* AgCdInSe3 in Cm: HSE magnetic moment 0.00 μ_B/atom
* Sr4Pt in Cmce: r²SCAN ratio of the second-largest to the largest principal plasma energy 0.85, solar absorptance αs (flat surface) 38 %, visible light transmission (VLT) at 10 nm film thickness 56 %, quasi-static Q_LSPR (−ε1/ε2) at 633 nm 0.94, reflectance R at λ = 633 nm 63 %, polarization contrast in reflectance at 633 nm 5 points
* PrPd2Ga in Pnma, (100) surface: r²SCAN E_vac − EF 2.69 eV
* BaYAgTe3 in Cmcm: HSE calculated Eg (direct) 1.68 eV